Simulation summary

the reaction H2* → 2 H* on Si-terminated tetragonal WSi2(112) precovered with 12.1 O per nm², 1.24 nm² cell by harmonic transition-state theory on rev-vdW-DF2 (remark: this method missed its lab check on clean surfaces' barriers; the surface itself rearranges; the layer rearranges into a higher form than its reference, and a lower one may exist; the barrier may be too high, as the path starts above the reactants' lowest state; may include a further rebuilding of the surface; the products may have a lower form, or attract) → log10 of the backward rate constant in site⁻¹ s⁻¹ at 300 °C and unit coverages 4.5
dangling bond of O3≡Ge• type near the Ge(001)/GeO2 interface, 3.7 Å into the amorphous GeO2 from interface 2, total charge 0, reaction: Ge-Cl + H2O → Ge-OH + HCl by HISS (remark: one path at one site in one model; not checked against measurements) → activation energy of the forward reaction 0.72 eV, back-reaction barrier, Eb,rev 1.15 eV, ΔE = E_final − E_initial -0.43 eV
B4 ZnO, nitrogen–indium complex (N_O–In_Zn), charge +1, spin 1/2, about C1 symmetry, nucleus: In with 3 O at 2.05 to 2.07 Å and 1 N at 2.07 Å, part of the defect, 2.07 Å from the atom with the most spin by HSE06 hybrid DFT → CQ(¹¹⁵In) -162 MHz, quadrupolar asymmetry parameter ηQ 0.52, local spin population from Voronoi analysis -0.004 electrons, s-orbital spin population in the atom's PAW sphere -0.008 electrons, atomic p spin population ρp (PAW sphere) -0.007 electrons, integrated d spin density inside the atomic PAW sphere 0.006 electrons
amorphous InGaZnO4 with 6.9 OH per nm², band of the bend of OH bonded to Ga (one mode per cell) at the reacting site before the step O-SnMe3* + H2O → O-SnMe2(OH)* + CH4 (earlier: SnMe4 binds at O-H and loses Me as CH4), 1.2 nm² cell by r²SCAN+rVV10 (remark: such values missed their lab check in r2SCAN+rVV10; one small patch, and a learned potential made the glass) → harmonic normal-mode frequency 820 cm⁻¹
AbC AbC-stacked HfSSe/HfSe2 heterobilayer with HfSSe on top, ordered Se-Hf-S from the bottom, stacking written from the bottom layer up, anion sites capitalized, lattice mismatch fully accommodated by strain by r²SCAN+rVV10 (remark: not checked against measurements) → energy of the valence band top at the Gamma point measured from the vacuum level above -5.757 eV, layer-projected weight of the valence band maximum (VBM) on layer 1 from the bottom 99 %, layer-projected weight of the valence band maximum (VBM) on layer 2 from the bottom 1 %, conduction band minimum at M relative to the top vacuum level -4.971 eV, layer 1 contribution to the CBM (layers counted from the bottom) 48 %, layer 2 contribution to the CBM (layers counted from the bottom) 52 %
monoclinic HfO2, copper–strontium complex (Cu_i–Sr_Hf), charge 0, spin 1/2, about C1 symmetry, nucleus: Hf with 7 O at 2.04 to 2.24 Å and 1 Cu at 2.55 Å, 2.55 Å from the atom with the most spin by r²SCAN on HSE06 geometries → local spin population from Voronoi analysis -0.006 electrons
acac* + N2H4* → Hacac* + NH2NH* on Pt(111), Hacac: acetylacetone (enol), acac: acetylacetonate by r²SCAN+rVV10//rev-vdW-DF2 (remark: the same calculation in rev-vdW-DF2 missed its lab check; a lower minimum lies just before the saddle) → activation energy Ea (reference: reactants adsorbed separately) 0.15 eV
adsorbate-free Ir(111), band of the C-H stretch of CH bonded to two C and Ru (the higher in wavenumber of 2 such; 6 modes per cell) at the reacting site after the step Ru(EtCp)2 → C14H17Ru* + H* (Ru(EtCp)2 dissociates at a C-H bond of an ethyl's CH3), 1.0 nm² supercell by DFT (PBEsol) (remark: the product may have lower forms) → mean bond length ⟨r⟩ of the stretching bonds 1.091 Å
wurtzite AlN, silicon–hafnium complex (Si_Al–Hf_Al), charge -1, spin 1/2, about Cs symmetry, nucleus: Si with 3 N at 1.85 to 1.87 Å and 1 Hf at 2.58 Å, part of the defect, 2.58 Å from the atom with the most spin by HSE06 hybrid DFT (remark: the isotropic part lacks core polarization) → ²⁹Si A-tensor principal component of least magnitude 104 MHz, middle principal silicon-29 HFC value by magnitude 130 MHz, largest-magnitude principal component of A(²⁹Si) 144 MHz
aqueous-phase scission of the zinc–selenium bond in Zn(OH)(H2O)2-SeH (a molecular model for ZnSe) by H3PO4, plus 3 explicit H2O, etchant conc. 1 M, route beginning with attachment of the incoming group to the metal by ωB97M-V/C-PCM//B3LYP-D4 (remark: this method missed its lab check; the change with temperature is unreliable; the metal has fewer neighbors than in many solids, so may react far more easily than its film; the metal may hold too few waters; ωB97M-V's barriers on metals are below measured ones) → base-10 logarithm of the per-bond Eyring rate in s⁻¹ at 80 °C and an etchant concentration of 1 mol L⁻¹ 6.0, base-10 logarithm of the per-bond Eyring rate in s⁻¹ at 160 °C and an etchant concentration of 1 mol L⁻¹ 7.4
product complex of the gas-phase ligand exchange TiCpCl3 + Zn(C2H5)2 → Ti(C2H5)CpCl2 + Zn(C2H5)Cl, S = 0 by r²SCAN-D4//ωB97X-D3(BJ) (remark: not checked against measurements) → 298 K enthalpy referenced to the isolated reactants -44.9 kJ mol⁻¹
SiH3CH3* → SiH2CH3* + H* on Si-terminated PtSi(011) (b < a < c) with 5.1 F nm⁻² preadsorbed, 1.58 nm² surface supercell by optB88-vdW//rev-vdW-DF2 (remark: not checked against measurements; it may split as it lands) → reaction energy for separately adsorbed reactants and products 0.07 eV
oxidative addition of CH3OH to Ir(hfac)(CO) in the gas phase, giving IrH(CH3O)(hfac)(CO), hfac: hexafluoroacetylacetonate by transition-state theory with Eckart tunneling on ωB97M-V//ωB97X-D3(BJ) (remark: this method missed its lab check on rates; overstated, as the saddle lies below the reactants; may be far slower at low pressure) → decadic logarithm of the fraction of reactive collisions in the infinite-pressure limit at 100 °C -0.1, decadic logarithm of the fraction of reactive collisions in the infinite-pressure limit at 200 °C -0.6, decadic logarithm of the fraction of reactive collisions in the infinite-pressure limit at 300 °C -1.4, decadic logarithm of the fraction of reactive collisions in the infinite-pressure limit at 400 °C -2.0
gaseous ScCl2(NEt2), name: dichloro(diethylamido)scandium by ωB97M-V//ωB97X-D3(BJ) → nitrogen 2p content of the orbital vacated by vertical electron removal 67 %, hydrogen 1s content of the orbital vacated by vertical electron removal 17 %, scandium 3d content of the orbital vacated by vertical electron removal 5 %, chlorine 3p content of the orbital vacated by vertical electron removal 4 %, r_rms (ionized orbital, vertical ionization) 1.6 Å
dissociation of adsorbed Si3H8 into adsorbed SiH3SiH2SiH2 and H on the Nb-covered, Si-terminated NbSi2(10-12) surface (16.9 Nb nm⁻²), 1.53 nm² surface supercell by optB88-vdW//rev-vdW-DF2 (remark: the same calculation in rev-vdW-DF2 missed its lab check on clean surfaces' barriers; the surface itself rearranges; the layer rearranges into a lower form than its reference; the layer is metastable; no saddle, as the path falls straight to the products; a reactant or product has no intact minimum; further bonds break past the saddle) → E_max(proposed path) − E(gas-phase reactant) -2.38 eV
BAs (F-43m) with Sn on 3.12% of the B sites (1.1×10²¹ cm⁻³), periodic array of neutral dopants, at the undoped r2SCAN lattice, no spin-orbit coupling by HSE06 on r²SCAN geometries (remark: this method missed its lab check) → optical effective mass m*_opt from rigidly filling the undoped host's conduction band with as many electrons 0.368 m₀, unscreened plasma energy Ep for an equal density of conduction electrons in the frozen band structure of the undoped crystal 2.07 eV
Al substituting for Mo at the coincidence interface of tetragonal MoSi2(110) with Ru(0001), one solute atom per 1.24 nm², matched at 7:19 surface cells, rotated by 4.2°, Ru strained by 1.6% and 1.3% by DFT (PBEsol) (remark: the same calculation in r2SCAN missed its lab check; an idealized interface, with no sites tried inside the Ru; a lower structure may exist; a lower, rearranged form isn't counted; the conductor would break within itself first) → change in ideal work of separation per segregant atom, Rice-Wang thermodynamic model, segregant on the MoSi2 fracture surface (negative if embrittling) -1.00 eV
tetragonal ordered AlSb0.5As0.5 (space group P-4m2), lithium at the aluminum position, chemically ordered alloy by DD-RSH-CAM → PL FWHM (300 K, hole capture, initial charge -2) 0.25 eV
bare GaN(10-10) surface, ordered monolayer of the alcohol C18H38O (R-OH → RO* + H*, R = octadecyl, H* on a surface anion), areal density 3.04 nm⁻², 1-molecule supercell by r²SCAN+rVV10 on rev-vdW-DF2 geometries (remark: this kind of calculation missed its lab check; such changes were mostly too negative) → work function shift ΔΦ on coating (vacuum-level step, excluding band bending) -0.12 eV
gas-phase protolysis Rh(hfac)(CO)2 + (CH3)2NNH2 → Rh(CH3N(CH3)NH)(CO)2 + Hhfac, Hhfac: hexafluoroacetylacetone (enol), hfac: hexafluoroacetylacetonate by transition-state theory with Eckart tunneling on PW6B95-D3(BJ)//ωB97X-D3(BJ) (remark: the same calculation in ωB97M-V missed its lab check on rates; a lower saddle may exist; one step's saddle wasn't found in DFT) → log10 of the high-pressure-limit rate constant (cm³ molecule⁻¹ s⁻¹) at 100 °C -21.9, log10 of the high-pressure-limit rate constant (cm³ molecule⁻¹ s⁻¹) at 200 °C -20.6, log10 of the high-pressure-limit rate constant (cm³ molecule⁻¹ s⁻¹) at 300 °C -19.8, log10 of the high-pressure-limit rate constant (cm³ molecule⁻¹ s⁻¹) at 400 °C -19.1
Al(acac)* → Al* + acac* on the Rh(100) surface, acac: acetylacetonate by harmonic transition-state theory on r²SCAN+rVV10//rev-vdW-DF2 (remark: the same calculation in rev-vdW-DF2 missed its lab check on barriers; DFT didn't follow the whole path) → decadic logarithm of the forward rate coefficient in s⁻¹ at 200 °C -0.4, decadic logarithm of the forward rate coefficient in s⁻¹ at 300 °C 2.0, decadic logarithm of the forward rate coefficient in s⁻¹ at 400 °C 3.7, log10 of the backward rate constant in site⁻¹ s⁻¹ at 300 °C and unit coverages 7.3
TS1 structure for attack of HBr on Ga(OH)2(H2O)-SbH2 (a molecular model of GaSb) leading to Ga–Sb cleavage in water, 3 further explicit waters, etchant at 1 mol/L, its parts already together, a path on which the metal first binds the new group; at this point: Ga-Br forms by ωB97M-V/SMD//B3LYP-D4 → Ga(central)–Sb(leaving) Wiberg index 1, intrinsic atomic orbital partial charge on the central gallium atom 0.87 e, leaving Sb atom charge (IAO) 0.19 e, forming-bond Ga–Br Wiberg index 0.29
zinc-blende ZnS (space group F-43m), tungsten at the zinc position, dopant-favourable growth limit, (Δμ_W, Δμ_Zn) = (0, -0.61) eV with respect to the elements by r²SCAN with HSE06 band edges (remark: not checked against measurements) → defect formation enthalpy with the Fermi energy at midgap 3.43 eV
rutile TiO2 (space group P42/mnm), Co on Ti's site, net spin 1 μB at charge 0 and 2 μB at charge -1, in a metastable form at charge -1 by HSE06 hybrid DFT (remark: the same atoms are lower as another defect; depends on the cell's size) → mass-weighted displacement ΔQ between charge states 0 and -1 3.57 amu^½ Å, maximum ionic displacement between the 0 and -1 charge states 0.18 Å
orthorhombic MoN (space group Pnma), Br at a vacancy trap on the N sublattice, Br coordinated by 6 Mo and 8 N, vacancy formation energy included, Br referenced to Br2 gas and removed N to elemental N by RPBE on rescaled r²SCAN geometries (remark: not checked against measurements; the defect's cell may have distorted, which slightly raises its energy) → solution energy without ZPE correction 5.88 eV, zero-point-corrected dissolution energy (zero-point term from r²SCAN) 5.93 eV
wet-etch cleavage of the Hf–O bond of Hf(OH)3–OZr(OH)3 (doped/mixed HfO2 cluster model) by HF2⁻(aq), plus 3 explicit H2O, etchant conc. 1 M, route beginning with attachment of the incoming group to the metal by ωB97M-V/C-PCM//B3LYP-D4 (remark: this method missed its lab check; includes the metal's uptake of water; the metal may hold too few waters; forms with a further bridge, which can be much lower, were left out) → activation free energy ΔG‡ from the isolated reactants to TS1 at 25 °C (H transfer with formation of the Hf-F bond) -107.3 kJ mol⁻¹, relative Gibbs energy of intermediate 1 (bond intact, new group other than H2O on the metal center, 25 °C, separated reactants = 0) -181.9 kJ mol⁻¹, Gibbs free energy of TS2 (Hf–F bond formation) relative to the separated reactants at 25 °C -159.7 kJ mol⁻¹, ΔG of the second intermediate vs. separated reactants (bond intact, new ligand other than H2O on the metal, 25 °C) -226.6 kJ mol⁻¹, Gibbs free energy of TS3 (Hf-O bond cleavage) relative to the separated reactants at 25 °C -176.0 kJ mol⁻¹
hydroxylated α-cristobalite SiO2(101) (single silanols, 4.9 OH/nm²), band of the Si-O stretch of OH bonded to Si (mixed with the bend of OH bonded to Si; motion of the slab's own bonds; 5 modes per cell) at the reacting site before the step O-SiMe3* + HfCl4 → O-HfCl3* + SiMe3Cl (earlier: SiMe3(NMe2) binds at O-H and loses NMe2 as HNMe2), 1.6 nm² supercell by r²SCAN+rVV10 (remark: not checked against measurements) → surface-normal component of the infrared intensity per cell 430 km/mol
cubic ordered In0.25Al0.75P (space group P-43m), platinum at the indium position, chemically ordered alloy by HSE06 hybrid DFT → zero-phonon energy for hole capture at a centre of charge -1 1.35 eV, relaxation energy E_rel (hole capture, initial charge -1) 0.23 eV, mean phonon energy of the q → q + 1 hole-capture transition with q = -1 35 meV, HR factor S, lower limit (h⁺ capture, charge state -1) 6.6, crossing-point barrier for nonradiative multiphonon hole capture by the center in charge state -1 1.36 eV, emission peak energy for radiative hole capture in charge state -1 1.12 eV
Ge diffusion along the Cu(111)/Ta-terminated WC-type TaN(0001) coincidence interface, periodic interface cell with 4:3 surface cells, 30° between the lattices, TaN strain -0.6% × -0.6% by DFT (PBEsol) (remark: the same calculation in r2SCAN missed its lab check; an idealized interface; may depend on the cell's width) → activation energy in the easiest direction minus the bulk value -0.83 eV, activation energy in the easiest direction minus the bulk value, plus the segregation energy -1.21 eV
amorphous indium gallium zinc oxide with an atomic ratio of In:Ga:Zn = 1:3:6, O atom (of a hydroxyl; neighbours Ga at 2.00 Å (which has 5 O), Zn at 2.10 Å (4 O), Zn at 2.15 Å (3 O); H at 0.987 Å; 0.99 Å from the defect) at interstitial H (charge -1; as a hydroxyl; nearest metals Zn at 2.6 Å, Zn at 2.6 Å, Zn at 2.6 Å, Ga at 2.6 Å and Zn at 2.8 Å) by HSE06 on r²SCAN geometries (remark: such values missed their lab check; a learned potential made the glass; it may ionize in a larger cell; metals trap two of the electrons, and in HSE06 such forms are almost never as stable as charge +1; includes a lasting rearrangement of the glass) → oxygen-17 quadrupolar coupling C_Q -5.57 MHz, ηQ 0.72
amorphous indium gallium zinc oxide with an atomic ratio of In:Ga:Zn = 1:1:4, In atom (with a share of the trapped electrons; neighbours O at 2.07, 2.11 and 2.19 Å; nearest metal In at 2.75 Å; 4.09 Å from the defect) at interstitial H (charge -1; as a hydroxyl; nearest metals Zn at 2.5 Å, In at 2.6 Å, Zn at 2.9 Å, In at 2.9 Å and Zn at 3.4 Å) by r2SCAN meta-GGA (remark: not checked against measurements; a learned potential made the glass; metals trap two of the electrons, and in HSE06 such forms are almost never as stable as charge +1; includes a lasting rearrangement of the glass; without the cell's charged background, about 0.2 eV higher per unit of positive charge; with the core hole its sign may differ) → initial-state In 1s core-level shift (CLS) from the mean In binding energy in the defect-free film 0.43 eV, In 1s BE shift (initial state only, same atom, defective minus pristine) -0.10 eV
reaction Si2H6* → 2 SiH3* on Ni/Si-terminated NiSi(111) precovered with 1.3 iPr-amd per nm², 1.54 nm² cell, iPr-amd: N,N'-diisopropylacetamidinate by harmonic transition-state theory on RPBE//rev-vdW-DF2 (remark: an adsorbed state may be short-lived; the reactant is unbound in this method, so this means little) → decadic logarithm of the forward rate coefficient in s⁻¹ at 200 °C -1.2, decadic logarithm of the forward rate coefficient in s⁻¹ at 300 °C 0.8, decadic logarithm of the forward rate coefficient in s⁻¹ at 400 °C 2.2